DFT results

crystal; space group; case; theory; result
ordered InSb0.5P0.5(101) slab; I-42d; top layer half a layer of Sb, then In; r²SCAN+rVV10; "avg. surface energy γs 0.79 J m-2; average isotropic surface stress (positive = tensile) 1.2 N/m"
intermetallic Ru5Pt(10-10) slab; P-62m; top layer 2 Ru, then 2 Ru and, on the other side, top layer RuPt, then 2 Ru; r²SCAN; "avg. surface energy γs 3.34 J m-2; average isotropic surface stress (positive = tensile) 2.9 N/m"
gallium(II) sulfide(0001) slab; R3m; top layer S, then Ga; r²SCAN+rVV10; "avg. surface energy γs 0.13 J m-2; cleavage energy Ecl 16.2 meV/Å^2; average isotropic surface stress (positive = tensile) 0.1 N/m"
scandium gold silicide (ScAuSi); P-6m2; (10-10)-oriented surface, top layer half a layer of Sc, then Au and, on the other side, top layer half a layer of Sc, then Si; r²SCAN; "avg. surface energy γs 1.71 J m-2; average isotropic surface stress (positive = tensile) -0.4 N/m"
bismuth aluminum sulfide (BiAlS2); C2/c; (20-1)-oriented surface, top layer S, then Al and, on the other side, top layer Bi, then S; r²SCAN; "avg. surface energy γs 0.47 J m-2; average isotropic surface stress (positive = tensile) 0.9 N/m"
intermetallic Sc4PtAg2In(0001) slab; R-3m; top layer Sc, then Pt and, on the other side, top layer Ag, then Sc; r²SCAN; "avg. surface energy γs 1.34 J m-2; average isotropic surface stress (positive = tensile) 1.1 N/m"
intermetallic TiPdAl(0001) slab; P63/mmc; top layer PdAl, then Ti and, on the other side, top layer Ti, then PdAl; r²SCAN; "avg. surface energy γs 1.65 J m-2; average isotropic surface stress (positive = tensile) 1.3 N/m"
Sr2MgReO6; I4/m; (101) surface, ending in O over SrO and, on the other side, ending in Mg over O; r²SCAN; "avg. surface energy γs 1.35 J m-2; average isotropic surface stress (positive = tensile) -0.7 N/m"
La5Ge2C2(110) slab; Pbam; top layer Ge, then 2 La and, on the other side, top layer La, then Ge; r²SCAN; "avg. surface energy γs 0.90 J m-2; average isotropic surface stress (positive = tensile) 1.0 N/m"
niobium sulfide (Nb3S5); P1; (10-1)-oriented surface, top layer half a layer of Nb, then 5 S; r²SCAN; "avg. surface energy γs 0.70 J m-2; average isotropic surface stress (positive = tensile) 0.0 N/m"
Y8Ge3AsTe4; R-3m; (10-11) surface, ending in 2 Y over Ge2Te2 and, on the other side, ending in 2 Y over GeAsTe2; r²SCAN+rVV10; "avg. surface energy γs 1.49 J m-2; average isotropic surface stress (positive = tensile) -0.3 N/m"
intermetallic Ni5Zn2Al(101) slab; I4/mmm; top layer Ni, then Ni and Ni and, on the other side, top layer Zn, then Ni and Al; r²SCAN; "avg. surface energy γs 2.28 J m-2; average isotropic surface stress (positive = tensile) 1.5 N/m"
ordered CuGaTe0.5S1.5(11-1) slab; C2; top layer CuGaTeS, then Cu and, on the other side, top layer Ga, then 2 S; r²SCAN; "avg. surface energy γs 0.44 J m-2; average isotropic surface stress (positive = tensile) 0.4 N/m"
Y5AlTe4; I4/m; (100) surface, ending in YTe over YAl and, on the other side, ending in Te over Y; r²SCAN+rVV10; "avg. surface energy γs 0.84 J m-2; average isotropic surface stress (positive = tensile) 0.8 N/m"
C24H24Cl6Cu2N4O8(001) slab; P-1; top layer H (out of CuO2H3), then C, N, H (out of CH), C (out of CCl), N, CH, C, C, C (out of CCl) and H and, on the other side, top layer Cl (out of CCl), then Cl, C, 2 H, Cl (out of CCl), H, C (out of CH), OH, C, CuO2H2 (out of CuO2H3) and O; r²SCAN+rVV10; "avg. surface energy γs 0.26 J m-2; average isotropic surface stress (positive = tensile) -0.1 N/m"
MoNiP8; P-31c; (10-10) surface, ending in 2 P over 2 P and 2 Ni and, on the other side, ending in MoP4 over MoP4; r²SCAN; "avg. surface energy γs 1.14 J m-2; average isotropic surface stress (positive = tensile) 0.9 N/m"